## (100)-oriented Cs2PdS2 surface (Cmc2_1), 7.4 Å film
PET-OMAD-S (machine-learned potential) results
surface energy per unit area: 0.58 J/m^2

## (010)-oriented In4AlP2Sb3 surface (Imm2), 4.4 Å film
WC results
remark: doubtful: it includes the strain energy of another functional's geometry
surface energy per unit area: 0.47 J/m^2

## (10-10)-oriented IrPd2Te6 surface (P-31m), 6.2 Å film
r2SCAN+SOC results
remark: doubtful: it includes the strain energy of another functional's geometry
surface energy per unit area: 0.61 J/m^2

## (11-20)-oriented Cs2SiH6 surface (P-3m1), 11.5 Å film
HSE results
surface energy per unit area: 0.28 J/m^2

## (110)-oriented Hf4TiN5 surface (I4/m), 5.0 Å film
r²SCAN results
surface energy per unit area: 2.35 J/m^2

## (110)-oriented V5MoFe4 surface (P4/mmm), 8.2 Å film
r²SCAN results
remark: doubtful
surface energy per unit area: 2.46 J/m^2

## In8Sn3 (C2/m), (100) surface, 15.3 Å film
HSE12 results
remark: doubtful: it includes the strain energy of another functional's geometry
surface energy per unit area: 0.39 J/m^2

## PdS (P63/mmc), (11-20) surface, 10.8 Å film
r²SCAN results
remark: doubtful: it includes the strain energy of another functional's geometry
surface energy per unit area: 0.55 J/m^2

## (010)-oriented TaO2 surface (P2_1/c), 9.6 Å film
MACE-MPA-0 (machine-learned potential) results
surface energy per unit area: 1.11 J/m^2

## (001)-oriented LaBiO4 surface (C2/c), 8.3 Å film
r2SCAN+D3(BJ)-ATM results
surface energy per unit area: 1.17 J/m^2

## (110)-oriented Hf3CuC surface (Cmcm), 12.6 Å film
r²SCAN results
surface energy per unit area: 2.43 J/m^2

## HfZrAg2 (P4mm), (110) surface, 12.1 Å film
rev-vdW-DF2 results
remark: doubtful: it includes the strain energy of another functional's geometry
surface energy per unit area: 1.75 J/m^2

## Hf3Au5 (P4/mmm), (110) surface, 9.9 Å film
MACE-MPA-0 (machine-learned potential) results
surface energy per unit area: 1.10 J/m^2

## stannite Ag2CdGeSe4 (I-42m), (100) surface, 5.9 Å film
HSE results
surface energy per unit area: 0.46 J/m^2

## (100)-oriented MnFe2Ni3 surface (C2/m), 14.9 Å film
GGA-PBEsol results
remark: doubtful
surface energy per unit area: 2.98 J/m^2

## (001)-oriented TiAu2Zn2 surface (Cmcm), 8.6 Å film
HSE results
remark: doubtful: it includes the strain energy of another functional's geometry
surface energy per unit area: 1.30 J/m^2

## NiAs-type AlP (P63/mmc), (10-10) surface, 18.6 Å film
GGA-PBEsol results
surface energy per unit area: 1.21 J/m^2

## (100)-oriented YTi2Ga2 surface (I4/mmm), 6.0 Å film
PET-OMat-S (machine-learned potential) results
surface energy per unit area: 1.47 J/m^2

## (0001)-oriented EuHg3 surface (P6_3/mmc), 5.0 Å film
HSE results
remark: not the ground state; doubtful: it includes the strain energy of another functional's geometry
surface energy per unit area: 0.44 J/m^2

## (001)-oriented La2GaTe surface (Cmcm), 4.4 Å film
SevenNet-l3i5 (machine-learned potential) results
surface energy per unit area: 0.53 J/m^2

## (101)-oriented MgZrN2 surface (I4_1/amd), 16.0 Å film
TM results
remark: doubtful: it includes the strain energy of another functional's geometry
surface energy per unit area: 1.77 J/m^2

## (0001)-oriented Sr3As2 surface (P-3m1), 13.5 Å film
r²SCAN results
surface energy per unit area: 0.44 J/m^2

## Ni2AuCu (P4mm), (110) surface, 5.7 Å film
WC results
remark: doubtful: it includes the strain energy of another functional's geometry
surface energy per unit area: 2.17 J/m^2

## (001)-oriented Ti3VC3 surface (Cmcm), 10.8 Å film
GGA-PBEsol results
surface energy per unit area: 1.93 J/m^2

## Ti2W (I4/mmm), (110) surface, 9.0 Å film
GGA-PBEsol results
surface energy per unit area: 2.28 J/m^2

## (11-20)-oriented InAl4P3Sb2 surface (R3m), 6.2 Å film
r2SCAN+SOC results
remark: doubtful: it includes the strain energy of another functional's geometry
surface energy per unit area: 0.73 J/m^2

## (100)-oriented Ti2Pd3 surface (Cmcm), 14.1 Å film
PET-MAD-S 1.6 (machine-learned potential) results
surface energy per unit area: 1.81 J/m^2

## (110)-oriented CuMoO4 surface (Cmcm), 14.4 Å film
r2SCAN+rVV10 results
remark: doubtful: it includes the strain energy of another functional's geometry
surface energy per unit area: 2.30 J/m^2

## α-cristobalite SiO2 (P41212), (001) surface, 8.8 Å film
DFT-LDA results
remark: doubtful: it includes the strain energy of another functional's geometry
surface energy per unit area: 2.17 J/m^2
expt.: SiO2 (phase not stated): mean surface energy = 0.287 J/m²

## (100)-oriented BeCd3S4 surface (I-42m), 11.2 Å film
GGA-PBEsol results
surface energy per unit area: 1.10 J/m^2

## (110)-oriented MgSc4Al5 surface (P4/mmm), 6.7 Å film
GGA-PBEsol results
surface energy per unit area: 1.28 J/m^2

## (100)-oriented AuAl surface (Pnma), 15.5 Å film
rVV10 results
surface energy per unit area: 1.19 J/m^2